1. gaseous Si(NMe2)3(NEtMe), name: tris(dimethylamino)(ethylmethylamino)silane: PBE0-D3(BJ)//ωB97X-D3(BJ) (remark: not checked against measurements) vertical ionization energy 7.21 eV, adiabatic ionization energy 7.04 eV
2. bare W(110), MoOCl4 adsorbed on a full inhibitor layer of bis(dimethylamino)dimethylsilane (bound by SiMe2(NMe2)2 → SiC4H12N* + C2H6N*; 1.3 per nm²), less one molecule per cell,, 1.48 nm² cell: r2SCAN+rVV10 (remark: not checked against measurements) molecular adsorption energy (negative if bound) -6.07 eV